Simulation summary

zinc blende Si$_{0.5}$Ge$_{0.5}$, B interstitial defect (B$_{\mathrm{i}}$), ordered alloy, lowest-energy configuration for each charge state by hybrid DFT (HSE06) (remark: not checked against measurements) → ΔE$_f$ (q = +1, E$_F$ = E$_{VBM}$) at a hydrostatic volume change ΔV/V$_0$ = -1.5% -2 meV, ΔE$_f$ (q = +1, E$_F$ = E$_{VBM}$) at a hydrostatic volume change ΔV/V$_0$ = +1.5% 1 meV, formation energy relative to the unstrained crystal at -2% biaxial strain in the (001) plane, most stable orientation, defect charge +1, Fermi energy at the valence band edge 88 meV, formation energy relative to the unstrained crystal at +2% biaxial strain in the (001) plane, most stable orientation, defect charge +1, Fermi energy at the valence band edge 167 meV, change in defect formation energy at -1% strain under uniaxial stress along [110] for charge state +1, most favorable orientation, Fermi level at the VBM 60 meV, change in defect formation energy at +1% strain under uniaxial stress along [110] for charge state +1, most favorable orientation, Fermi level at the VBM 32 meV
silylation channel of the gas-phase MoF$_5$ + SiH$_4$ reaction leading to Mo(SiH$_3$)F$_4$ + HF by PBE0-D3(BJ)//ωB97X-D3(BJ) (remark: not checked against measurements) → enthalpy change of the reaction at 298 K 57.8 kJ/mol
threefold-coordinated C atom (Si_3≡C•) near the interface of SiO$_2$ on polar 4H-SiC faces, in the 4H-SiC, 0.9 Å away from interface 2 with SiO$_2$, C face (000-1) by hybrid DFT (HSE06) (remark: one site in one model; one charge is only metastable; this method failed its lab check) → thermodynamic charge-state transition energy (+1/0) measured from the valence band top of 4H-SiC -0.13 eV, +1/0 charge-transition level with respect to the 4H-SiC CBM, positive below it 3.27 eV, trap energy E$_T$ − E$_V$ for the +1/0 transition, with respect to the a-SiO$_2$ valence band 2.23 eV, E$_C$ − E$_t$ (+1/0, a-SiO$_2$) 5.25 eV
diamond cubic elemental silicon (Fd-3m, #227), C–vacancy complex (C$_{\mathrm{Si}}$–V$_{\mathrm{Si}}$), charge +1, spin 1/2, about C3v symmetry, nucleus: Si with 4 Si at 2.35 to 2.38 Å, 3.4 Å from the atom with the most spin, mean of 3 alike by PBEsol on HSE06 geometries (remark: sensitive to the k-mesh) → net unpaired spin inside the atomic Voronoi polyhedron 0.038 electrons